{"compound": "CsH2KPd", "space_group": "I4mm", "method": "MACE-MPA-0 (machine-learned potential)", "K0 [GPa]": 14}
{"compound": "AlGaTe2", "space_group": "Cm", "method": "HSE06+D3(BJ)", "K0 [GPa]": 32}
{"compound": "tetragonal KN3", "experiment": "bulk modulus = 18.6 GPa", "method": "DFT (LDA)", "K0 [GPa]": 35}
{"compound": "Al2As3In", "space_group": "Pmn21", "method": "DFT-PBEsol", "K0 [GPa]": 66}